Computed values

formula & space group & system & theory & remark & work function [eV] & experiment \\
\hline
BaPt$_{2}$Zn$_{4}$ & - & film with its surfaces parallel to the (100) planes, about 8 Å thick (on the ordered crystal's own axes), with Cd for the outermost Zn & HSEsol & - & 3.79 & - \\
Co$_{2}$NiAl$_{3}$ (11$\bar{2}$0) surface & P3m1 & 4.0 Å film & DFT (r2SCAN) & - & 4.35 & - \\
Zr2AgAl2 & P4/mbm & (100) surface, 16.6 Å film & rev-vdW-DF2 & - & 3.95 & - \\
Pt$_{3}$AgCu$_{8}$ & - & film with its surfaces parallel to the (001) planes, about 13 Å thick ({111} on the underlying cubic axes), with Co for the outermost Cu & DFT (r2SCAN) & doubtful: the cells may differ in a second way, such as a distortion that only some of them made, so their differences needn't come from the stated change & 5.02 & - \\
TaMoS2Se2 & Pmc21 & sheet, 2 layers & optB88-vdW & doubtful & 5.93 & - \\
MnNi$_{2}$ & - & film with its surfaces parallel to the (001) planes, about 11 Å thick ({100} on the underlying cubic axes), with Pd for the outermost Mn & hybrid DFT (HSE06) & doubtful & 4.74 & - \\
SrCaNiZn (11$\bar{2}$0) surface & R3m & 6.3 Å film & DFT (r2SCAN) & - & 2.99 & - \\
HfZr$_{2}$Cu (110) surface & P4/mmm & 8.9 Å film & optB88-vdW & - & 4.05 & - \\
Co$_{4}$Ni (001) surface & Immm & 18.3 Å film & DFT (r2SCAN) & - & 4.40 & - \\
LaRhPdIn$_{2}$ (100) surface & P4/nmm & 4.5 Å film & DFT (r2SCAN) & - & 3.51 & - \\
ZrPtCuAl (110) surface & F$\bar{4}$3m & 4.5 Å film & DFT (PBEsol) & doubtful & 4.07 & - \\
W2C & - & (11-20) film, about 10 Å thick, with Nb for the outermost W & hybrid DFT (HSE06) & - & 3.23 & - \\
Ni$_{2}$Si (10$\bar{1}$0) surface & P$\bar{6}$2m & 11.1 Å film & HSE03 & - & 4.95 & Ni2Si (Pnma): work function 4.79 eV (polycrystal) \\
Sr6Pt2Pd & - & (10-10) film, about 13 Å thick (on the ordered crystal's own axes), with Cu for the outermost Pt & hybrid DFT (HSE06) & - & 2.63 & - \\
Zr4N & - & (110) film, about 11 Å thick, with Sn for the outermost Zr & DFT (r2SCAN) & - & 4.79 & - \\
Sc$_{2}$O (110) surface & I4$_{1}$/amd & 10.8 Å film & HSE12s & - & 3.20 & - \\
Ti$_{2}$Te$_{3}$ (010) surface & C2/m & 5.6 Å film & TM & - & 4.38 & - \\
Y$_{5}$Ag (101) surface & P4/mmm & 13.6 Å film & hybrid DFT (HSE06) & - & 3.00 & - \\
CaPtAl$_{4}$ (110) surface & Cmcm & 4.0 Å film & vdW-DF-cx & - & 3.84 & - \\
ZrAg2In & Fm-3m & (110) surface, 4.7 Å film & rev-vdW-DF2 & - & 4.28 & - \\
TaMoN$_{2}$ (11$\bar{2}$0) surface & P$\bar{6}$m2 & 7.2 Å film & DFT (r2SCAN) & - & 3.83 & - \\
Au$_{4}$Ag$_{5}$In & - & film with its surfaces parallel to the (100) planes, about 7 Å thick (on the ordered crystal's own axes) & vdW-DF-C09 & - & 4.41 & - \\
WMn$_{2}$Ga (110) surface & P4/mmm & 8.4 Å film & hybrid DFT (HSE06) & doubtful & 4.73 & - \\
Ta4Mo & - & (100) film, about 11 Å thick ({210} on the underlying cubic axes), with Ni for the outermost Ta & WC & - & 4.06 & - \\